| formula | space group | method | G_VRH [GPa] | Hill-averaged Young's modulus [GPa] | C11 [GPa] | C12 [GPa] | C13 [GPa] | C33 [GPa] |
|---|---|---|---|---|---|---|---|---|
| InGaSSe | R3m | PET-MAD-S 1.6+D3(BJ) (machine-learned potential) | 19.43 | 48.96 | 86.27 | 25.13 | 12.61 | 48.72 |